First-principles data

Si8Se3S (space group Cm, no. 8) / hybrid DFT (HSE06) (remark: doubtful: it includes the strain energy of another functional's geometry) / formation energy referenced to the Cmcm phases of Si2Se and Si2S: -0.058 meV per atom